DFT results

Task: estimate the rev-vdW-DF2 result for the (11-20) surface of CHf2Sb [R-3m] (8.5 Å thick film) (remark: doubtful: it includes the strain energy of another functional's geometry).
Answer: E_surf 1.90 J m⁻²